Calculated properties

With r2SCAN meta-GGA, we obtain for an In atom (bonded to 6 O; 3.84 Å from the defect) at an O vacancy holding two H (charge 0; as two H on metals; the missing O was bonded to 4 In; nearest metals In at 2.1 Å, In at 2.2 Å, In at 2.5 Å, In at 2.5 Å and Ga at 3.6 Å) in amorphous In-Ga-Zn oxide (In:Ga:Zn = 3:1:2) (remark: such values missed their lab check, which had only other elements; a learned potential made the glass) a quadrupole coupling C_Q of ¹¹⁵In of 62 MHz and a field-gradient asymmetry η of 0.74.

With r2SCAN+rVV10 on r2SCAN geometries, we obtain for Ca interstitial in a-La2Si2O7 (q = 0, average of the lowest-energy sites of the cells) (remark: not checked against measurements; a learned potential made the glass) a solution energy (against bulk Ca) of -1.28 eV and a solution energy (against a free Ca atom) of -3.52 eV.

Calculations on the reaction N-TaCl4* + NH2 → N-TaCl3(NH2)* + Cl (ligand's substitution by a radical; following N-H* + TaCl5 → N-TaCl4* + HCl; the grafted Ta is bonded to one N of the surface) on θ-TaN(0001) terminated by a full layer of NH at the sites of the next N layer (0.89 nm² surface cell) with r2SCAN+rVV10 yield a Ta-N distance at the transition state (a bond that the reaction forms) of 1.97 Å, a Ta-Cl distance at the transition state (a bond that the reaction breaks) of 3.17 Å and a lower bound on the transition state's imaginary frequency of 103 cm-1.

With RPBE ΔSCF on r2SCAN+rVV10 geometries, we obtain for a Cl atom (bonded to 3 Ta of the surface) of reacted AlMe2Cl (split into C2H5Al (on Ta), H (on Ta) and Cl (on Ta)) on Ta(110) (clean surface) (coverage = 0.81/nm2) (remark: its lab check passed, but had no case like this; other products may be lower) a core-level Cl 2p3/2 binding energy (from the Fermi level, calibrated to one measured line) of 199.76 eV.

Calculations on an In atom (bonded to 4 O at 2.04 to 2.10 Å) in amorphous 2:1:2 indium-gallium-zinc oxide (quenched structure 5, no defects) with HSE06 on r2SCAN geometries (remark: such values missed their lab check, which had only other elements; a learned potential made the glass; the sign means little, as η is near 1) yield a quadrupole coupling C_Q of ¹¹⁵In of -165 MHz.

Calculations on the reaction As-Se + HF → As-F + H-Se of one molecule with one As-Se bond in a-As2Se3 (transition state for one 2.41 Å As–Se bond chosen for a low TS energy, attacked As bonded to 3 Se, leaving Se bonded to 2 As with a bond angle of 89°) with r2SCAN+rVV10 (remark: a learned potential made the glass) yield an imaginary wavenumber with the rest of the glass held still of 342 cm-1, a distance from the attacked As to the leaving Se of 4.00 Å, a distance from the attacked As to the molecule's F of 2.11 Å, a distance from the molecule's F to the transferred H of 1.22 Å and a distance from the leaving Se to the transferred H of 1.67 Å.

With DFT (PBEsol), we obtain for interfacial Cr in the Rh(111)/Ti-TiN(111) coincidence interface (Ti-terminated TiN) (interfacial solute density of one atom per 1.00 nm², 16:13 surface cells in coincidence at 13.9°, TiN side strained by -0.4% and -0.4%) (remark: the same calculation in r2SCAN missed its lab check; an idealized interface, with no sites tried inside the TiN; the conductor would break within itself first) a Rice-Wang change in the work of separation per solute atom (negative if embrittling) (solute on the Rh fracture surface) of -0.42 eV.

Calculations on an O vacancy near the interface of HfO2/SiO2 on Si0.75Ge0.25(001) strained to Si (2.6 Å into the amorphous SiO2 from interface 1, the upper (001) face of Si0.75Ge0.25 against SiO2, total charge 0, reaction: among the atoms of Si-Si + a free H atom, a step that breaks Si-H and forms Si-Si and Si-H) with HISS (remark: one path at one site in one model; the start was held apart, and is no minimum; not checked against measurements) yield a reaction energy (final less initial state) of -2.43 eV.

Calculations on a Si atom (bonded to 3 C at 1.89 to 1.94 Å and 1 Si at 2.43 Å; 1.5 Å from the defect's centre; 0.7 Å into the 4H-SiC from the interface) at an O vacancy (charge 0; 0.6 Å into the amorphous SiO2 from the interface) in a stack of SiO2 on (11-20) 4H-SiC with r2SCAN ΔSCF on HSE06 geometries (remark: atoms' shifts narrowly missed their lab check; one small model of the interface; the frozen core made Si's shifts 12% too large in test molecules) yield a core-level Si 2p binding-energy shift (relative to the same atom without the defect) of -0.67 eV.

Calculations on S on O's site in alpha-Al2O3 [R-3c] (charge +1, spin 1/2, about C2 symmetry, nucleus: O with 4 Al at 1.84 to 2.06 Å, 2.74 Å from the atom with the most spin, mean of 2 alike) with HSE06 hybrid DFT (remark: this charge is never the stable one) yield a principal ¹⁷O hyperfine value (smallest in size) of -0.82 MHz, a principal ¹⁷O hyperfine value (middle in size) of -1.00 MHz, a principal ¹⁷O hyperfine value (largest in size) of -7.91 MHz and a core-polarization part of the isotropic ¹⁷O hyperfine coupling of 1.55 MHz.

With DFT-LDA, we obtain for monoclinic (P21/c) Hf0.5Zr0.5O2 with La on 6.25% of the cation sites, Y on 6.25% of the cation sites and compensating vacancies on 3.12% of the O sites (stress-free, one quasi-random Hf14Zr14La2Y2O62 cell) a mean static permittivity (at fixed strain) of 19.3, a lowest principal static permittivity (at fixed strain) of 16.6, a middle principal static permittivity (at fixed strain) of 20.2 and a highest principal static permittivity (at fixed strain) of 21.1.

With RPBE//r2SCAN+rVV10, we obtain for the reaction O-H* + WCl5 → O-WCl4* + HCl (first ligand exchange) on hydroxylated monoclinic HfO2(-111) surface with terminal and bridging OH densities of 2.3 and 2.3 nm⁻², respectively (1.31 nm² surface cell) (remark: not checked against measurements; other bonds change too) an adsorption energy before reaction (negative if bound) of -1.34 eV.

With HSE06 on r2SCAN geometries, we obtain for O-doped InN (P63mc, 6.25% of N sites substituted, 2.0×10²¹ cm⁻³) (periodic neutral impurities, r2SCAN lattice of the undoped host, spin-orbit coupling neglected) (remark: this method missed its lab check) a computed change in the band gap on doping (between the host-like band edges) of -0.310 eV.

Calculations on a Ta atom (in C12H29N3Ta; bonded to 3 N, and to 2 O of the surface) of the adsorbed product of the step O-H* + Ta(NtBu)(NEt2)3 → O-Ta(NtBu)(NEt2)2* + HNEt2 on amorphous InGaZnO4 bearing 6.9 OH groups per square nanometer (coverage = 0.86/nm2) with PBEsol ΔSCF on r2SCAN+rVV10 geometries (remark: its lab check passed, but had no case like this; one small patch, and a learned potential made the glass; the surface is metastable, as it has a lower form; its calibration, in a metal, may not carry over; the product may have lower forms; less sure for a transition metal in a compound) yield a core-level Ta 4f7/2 binding energy (from the vacuum level of the adsorbate-free surface, calibrated to one measured line) of 28.50 eV.

Calculations on monoclinic HfO2 (P21/c) alloyed with Ti at 6.25% of the metal sites (polar-phase (001) in-plane lattice, ε_∥ = +1%, this phase in its lowest-energy epitaxial orientation, single quasirandom Hf30Ti2O64 supercell) with HSE06 on r2SCAN+rVV10 geometries (remark: not checked against measurements) yield a highest filled level relative to the polar Pca21 film's (aligned at the anions) of -0.03 eV and a lowest empty level relative to the polar Pca21 film's (aligned at the anions) of -0.01 eV.

With CCSD(T)//ωB97X-D3(BJ), we obtain for dissociative electron capture by gaseous ReCl5 to give ReCl4⁻ and atomic chlorine (remark: not checked against measurements; a large triples correction) a thermochemical threshold energy at 0 K of -1.06 eV.

Calculations on a surface Cu atom (bonded to 7 Cu, and to Cl and Mo of the adsorbate; 0.1 Å above the adsorbate-free surface's top heavy atom; one of 4 alike) beside the adsorbed product of the step MoCl5 → MoCl4* + Cl* on Cu(110) (clean surface) (coverage = 0.93/nm2) with r2SCAN ΔSCF on r2SCAN+rVV10 geometries (remark: its lab check passed, but had no case like this; the product may have lower forms) yield a core-level Cu 2p3/2 binding energy (from the Fermi level, calibrated to one measured line) of 932.56 eV, a core-level Cu 2p3/2 binding-energy shift (relative to the substrate's own line) of -0.24 eV, an initial-state part of the Cu 2p3/2 shift (relative to the substrate's own line) of -0.32 eV and a final-state (screening) part of the Cu 2p3/2 shift (relative to the substrate's own line) of 0.08 eV.

With transition-state theory on r2SCAN+rVV10, we obtain for a single Ta adatom on clean TaC(100) (remark: this method missed its lab check on barriers) a rate per path of hopping in the easiest direction (25 °C) of 9.5e+06 s⁻¹, a rate per path of hopping in the easiest direction (100 °C) of 1.3e+08 s⁻¹, a rate per path of hopping in the easiest direction (250 °C) of 2.6e+09 s⁻¹ and a rate per path of hopping in the easiest direction (400 °C) of 1.3e+10 s⁻¹.

Calculations on the transfer of one hydrogen atom from adsorbed Mo(NH2)I4 to the Mo/N-terminated β-Mo2N(001) surface to leave adsorbed Mo(NH)I4 with harmonic transition-state theory on rev-vdW-DF2 (remark: this method missed its lab check on barriers; close to its periodic image, so may depend on the cell's size) yield a log10 of the forward rate constant in s⁻¹ (200 °C) of 1.8, a log10 of the forward rate constant in s⁻¹ (300 °C) of 3.8 and a log10 of the forward rate constant in s⁻¹ (400 °C) of 5.3.

With rev-vdW-DF2, we obtain for (CH3)3CNH2* dissociation to CH3C(CH2)(CH3)NH2* and H* on the PhEt-covered Ru(0001) surface (1.3 PhEt/nm²) (1.59 nm² cell, PhEt: ethylbenzene) a C-H distance in the transition state (breaking bond) of 1.53 Å, a magnitude of the transition state's imaginary frequency (rigid slab) of 992 cm-1, a net Bader charge on the adsorbate in the transition state of -0.11 e and a zero-point correction to the forward barrier of -0.16 eV.

Calculations on migration of the nitrogen interstitial in Ag (silver) [Fm-3m, cubic] (rate-limiting transition state for 3D diffusion, N adjacent to 4 Ag) with r2SCAN meta-GGA yield a Bader charge of N of -0.91 e and a Bader volume of N of 10.8 Å³.

Calculations on a defect pair of an arsenic-on-germanium substitution and an arsenic-on-germanium substitution in rutile germanium dioxide [P42/mnm, tetragonal] (lowest-energy structure taken separately for each charge) with DD-r2SCAN (remark: not checked against measurements) yield a lowest principal value of the elastic dipole (positive if it expands the crystal) (charge 0) of 10.1 eV, a middle principal value of the elastic dipole (positive if it expands the crystal) (charge 0) of 16.7 eV and a highest principal value of the elastic dipole (positive if it expands the crystal) (charge 0) of 22.9 eV.

With DFT (PBEsol), we obtain for a single H adatom on monolayer MoTe2 (remark: the same calculation in r2SCAN+rVV10 missed its lab check on barriers; the program warned about an electronic state) a hopping diffusion barrier in the easiest direction of 1.141 eV.

Calculations on a neutral B atom on Al's site in H-covered AlN(0001) (H on three top atoms in four, 1.00 nm² cell) with HSE06-D3(BJ)//r2SCAN+rVV10 (remark: r2SCAN+rVV10 missed its lab check) yield a segregation energy from the fifth atomic layer to the top atomic layer (a covered site) (negative if favourable) of -1.03 eV, a segregation energy from the fifth atomic layer to the top atomic layer (a threefold site) (negative if favourable) of -1.28 eV and a segregation energy from the fifth atomic layer to the third atomic layer (negative if favourable) of -0.22 eV.

With optB86b-vdW on r2SCAN geometries, we obtain for a cadmium-on-zirconium substitution in ZrB2 (zirconium diboride) [P6/mmm, hexagonal] (chemical-potential range limited by precipitation of the pure elements or by vacancies forming spontaneously, without other compounds as competing phases) (remark: not checked against measurements; may not be converged with the cell's size) a solution energy (Zr-rich, Cd from bulk Cd) of 5.58 eV and a solution energy (B-rich, Cd from bulk Cd) of 2.42 eV.

With HSE06 hybrid DFT, we obtain for a scandium-on-silicon substitution in zinc-blende silicon carbide (lowest-energy structure taken separately for each charge) (remark: the spin is unsure; a charge isn't stable at this strain; not checked against measurements) a change in formation energy at -2% biaxial strain in the (001) plane in the most favourable orientation (charge +1, Fermi level at the valence band top) of 376 meV, a change in formation energy at +2% biaxial strain in the (001) plane in the most favourable orientation (charge +1, Fermi level at the valence band top) of -262 meV and a change in formation energy at -1% strain under uniaxial stress along [110] in the most favourable orientation (charge +1, Fermi level at the valence band top) of 152 meV.

With G0W0@ωB97X-D3(BJ)//ωB97X-D3(BJ), we obtain for gaseous AlH(NEt2) (name: (diethylamido)hydridoaluminium) (remark: not checked against measurements) a binding energy of occupied level 1 (counted from the highest, with levels of like energy grouped) of 7.6 eV, a binding energy of occupied level 2 (counted from the highest, with levels of like energy grouped) of 8.6 eV, a binding energy of occupied level 3 (counted from the highest, with levels of like energy grouped) of 11.1 eV, a binding energy of occupied level 4 (counted from the highest, with levels of like energy grouped) of 11.5 eV, a binding energy of occupied level 5 (counted from the highest, with levels of like energy grouped) of 12.1 eV and a binding energy of occupied level 6 (counted from the highest, with levels of like energy grouped) of 12.6 eV.

With r2SCAN meta-GGA, we obtain for the RuAl(110)/O-terminated α-quartz SiO2(0001) coincidence interface with Al substituted on Ru sites (SiO2 strained 1.1% and -1% to fit a 10:6 surface-cell match at 0°, antisite density one per 1.26 nm²) (remark: not checked against measurements; an idealized interface, with no sites tried inside the SiO2; the partner has distorted; the host has moments that may be an artifact; the interface was relaxed in a higher electronic state) a segregation energy from a substitutional site in bulk RuAl (negative if bound) (most stable site) of -2.06 eV.

Calculations on an O vacancy with added H near the interface of amorphous Al2O3 on β-Ga2O3(-201) (site 3.3 Å deep in the β-Ga2O3 layer from interface 1) with HISS (remark: one site in one model; the passivant doesn't stay bonded at the defect; not checked against measurements) yield a passivation reaction energy (negative if exothermic) exchanging atoms with H2 molecules (Fermi level at mid-gap of β-Ga2O3) of -0.33 eV.

With transition-state theory on r2SCAN+rVV10, we obtain for the reaction SnCl3* → SnCl2* + Cl* (decomposition of an adsorbed fragment; the group's Cl moves to a surface Si atom that is three or more bonds from its site, and its Sn atom bonds to a surface Si atom that is three or more bonds from its site) at neighbouring atoms of two dimers in one row (Si-SnCl3 and Si-Cl) on otherwise clean Si(001)-2×1 (2.36 nm² cell) (remark: this method missed its lab check on barriers; a state with two lone dangling bonds may have a lower, spin-polarized form; the surface rearranged as it relaxed) a log10 of the rate constant of crossing the barrier in s⁻¹ (400 °C) of 8.0, a log10 of the rate constant of crossing the barrier in s⁻¹ (600 °C) of 9.0, a log10 of the rate constant of crossing the barrier in s⁻¹ (800 °C) of 9.7 and a log10 of the rate constant of crossing the barrier in s⁻¹ (1000 °C) of 10.1.

Calculations on the reaction SiH4(g) → SiH3* + H* (dissociative adsorption; SiH3 goes to the Sb atom and H to the Al atom) at two bonded surface atoms (bare Al and bare Sb) on clean (110) face of AlSb (1.61 nm² surface cell) with transition-state theory on RPBE//r2SCAN+rVV10 (remark: r2SCAN+rVV10 missed its lab check on barriers) yield a log10 of the rate of crossing the barrier in s⁻¹ (from the gas at 1 Torr, per free site, 400 °C) of -5.5, a log10 of the rate of crossing the barrier in s⁻¹ (from the gas at 1 Torr, per free site, 550 °C) of -3.9 and a log10 of the rate of crossing the barrier in s⁻¹ (from the gas at 1 Torr, per free site, 700 °C) of -2.7.

With LC-ωPBE-D3(BJ)/SMD//B3LYP-D4, we obtain for the aqueous cleavage of the Al-N bond of Al(OH)2(H2O)-NH2 (a cluster model of AlN) by HBr (3 further explicit waters, etchant at 1 mol/L, its parts already together, an alternative to the lowest path found, direct path with no adduct) (remark: this method missed its lab check; the metal has fewer neighbors than in many solids, so may react far more easily than its film; the metal may hold too few waters; ωB97M-V's barriers on metals are below measured ones) a Gibbs energy barrier at 25 °C (largest rise from the reactants or any minimum reached first) of 55.5 kJ/mol.